DFT results

Ga$_{2}$In$_{4}$P$_{3}$As$_{3}$ (space group Cm)
functional: DFT (LDA)
atomic volume: 24.3 A^3/atom

BaB$_{6}$ (space group Pm$\bar{3}$m)
functional: LAK
remark: without LO-TO splitting
highest Γ-point phonon frequency: 1117 cm-1

AgCu2Sb (space group P3m1), +0.75% uniaxial strain along [11-20]
functional: DFT (PBE)
atomic volume: 17.7 A^3/atom

ZrTiGe2Si2 (space group P2), +1% biaxial strain in the (001) plane
functional: SCAN
density of states within about 0.4 eV of the Fermi energy: 0.355 states/eV per atom

CdBa$_{3}$P$_{2}$O (space group P4/mmm)
functional: SevenNet-l3i5 (machine-learned potential)
bulk modulus B: 31 GPa

WMoSi2C4 (space group P3m1), P3m1 order with 30% unlike pairs
functional: WC
remark: doubtful: it includes the strain energy of another functional's geometry
relative energy taking the P3m1 atomic ordering with 20% unlike-species pairs as zero: 60.23 meV/atom

AlGa$_{2}$In$_{3}$P$_{6}$ (space group P3m1), -1.2% (0001) biaxial strain
functional: DFT (PBEsol)
atomic volume: 22.4 A^3/atom

WNbO$_{5}$ (space group I4mm), at p = 20 GPa
functional: optB88-vdW
theoretical bandgap energy: 0.00 eV

SrFe2TiO6 (space group P4/mmm)
functional: LAK
density of states within about 0.2 eV of the Fermi energy: 0.300 states/eV per atom
spin polarisation in the vicinity of the Fermi level: 19.73 %
maximum spin magnetic moment on a single atom: 3.714 μB

SnGe$_{7}$Te$_{8}$ (space group Cm)
functional: optB88-vdW
atomic volume: 30.3 A^3/atom

GaInO$_{3}$ (space group R32), -1% (0001) biaxial strain
functional: DFT (PBEsol)
ε$_{zz}$ (z normal to the (0001) plane): 0.957 %

Ag$_{7}$Rh$_{3}$Eu$_{2}$ (space group P2/m)
functional: PBE+U
atomic volume: 20.5 A^3/atom

AlGa$_{2}$InO$_{6}$ (space group Cm), +0.8% (001) biaxial strain
functional: DFT (PBEsol)
longest Al–X distance (X = first-shell neighbor): 1.817 Å
ε$_{zz}$ (z normal to the (001) plane): -0.487 %

C15 Ir$_{2}$Sc (space group Fd$\bar{3}$m)
functional: DFT (r2SCAN)
density of states within about 0.2 eV of the Fermi energy: 0.601 states/eV per atom
G$_{VRH}$: 107.3 GPa
VRH Young's modulus: 279.6 GPa
c$_{11}$: 340.7 GPa
c$_{12}$: 183.5 GPa
c$_{44}$: 132.2 GPa

TaScCl$_{8}$ (space group P2)
functional: PBE+D3(BJ)
atomic volume: 26.4 A^3/atom

beta-TaNO (space group P2$_{1}$/c), uniaxially strained by -3.6% along [001], zero transverse strain
functional: DFT (PBE)
mean nearest-neighbour distance: 2.027 Å
smallest first-neighbour distance of nitrogen: 2.045 Å
longest N–X distance (X = first-shell neighbor): 2.124 Å

HgAl2CSi (space group P3m1), at 3 GPa
functional: DFT (PBE)
atomic volume: 17.2 A^3/atom

Mo$_{5}$HfCN$_{5}$ (space group P3m1), -4.5% (11$\bar{2}$0) biaxial strain
functional: DFT (PBEsol)
density of states within about 0.4 eV of the Fermi energy: 0.390 states/eV per atom
strain energy E$_{s}$: 101.9 meV/atom
mean in-plane stress σ$_{∥}$ (positive = tensile): -36.34 GPa

Sc$_{3}$SbSe$_{3}$Te$_{3}$ (space group Pm)
functional: PBE+rVV10L
remark: doubtful: it includes the strain energy of another functional's geometry
formation energy from the elements: -1.07 eV atom⁻¹

MnI$_{2}$ (space group C2/m), uniaxial strain ε = +0.8% along [010]
functional: rev-vdW-DF2
remark: doubtful
electron effective mass m*: 1.41 m0

CoMnP (space group P$\bar{6}$2m)
functional: MACE-MPA-0 (machine-learned potential)
remark: without LO-TO splitting
highest Γ-point phonon frequency: 392 cm-1

ZnCd$_{3}$Te$_{4}$ (space group Cm), (001) in-plane biaxial strain of +3%, no out-of-plane cell relaxation
functional: DFT (LDA)
directionally averaged hole effective mass (harmonic mean): 0.154 m0
strain energy E$_{s}$: 17.23 meV/atom
mean in-plane stress σ$_{∥}$ (positive = tensile): 2.677 GPa

CuO (space group P4$_{2}$/mmc)
functional: DFT (PBE)
density of states within about 0.2 eV of the Fermi energy: 0.565 states/eV per atom
mean magnitude of the group velocity on the Fermi surface: 2.908 10⁵ m/s

Mn$_{7}$Ba$_{2}$F$_{18}$ (space group P$\bar{1}$)
functional: DFT (r2SCAN)
theoretical k-mesh bandgap (can be wider than the actual bandgap, values under 0.1 eV given as 0): 3.16 eV

RhMn (space group Pm$\bar{3}$m)
functional: DFT (LDA)
net magnetic moment μ: 2.04 μB per atom

PtSn$_{4}$S$_{10}$ (space group P$\bar{3}$m1)
functional: DFT (LDA)
electron effective mass m*: 0.46 m0

Mn$_{3}$LaSi$_{2}$ (space group P6/mmm), FM ordering
functional: WC
net magnetic moment μ: 0.86 μB per atom

Ni$_{2}$FePt (space group R3m)
functional: PET-OMat-S (machine-learned potential)
bulk modulus B: 195 GPa

CaMgPt6O8 (space group Pm-3), +1% biaxial strain in the (110) plane
functional: MACE-MPA-0 (machine-learned potential)
strain energy E$_{s}$: 1.453 meV/atom
mean in-plane stress σ$_{∥}$ (positive = tensile): 2.014 GPa

NiO$_{8}$Cl$_{2}$, isolated sheet, +0.5% equibiaxial in-plane strain
functional: RPBE+U
ionization potential: 8.77 eV

NbLiS$_{3}$ (space group Cc), at p = 16 GPa
functional: optB86b-vdW
theoretical minimum direct band gap: 0.664 eV

Sr2FeOsO6 (space group Fm-3m), -1.5% biaxial strain in the (111) plane
functional: DFT (PBE)
remark: doubtful
ε$_{zz}$ (z normal to the (111) plane): 1.357 %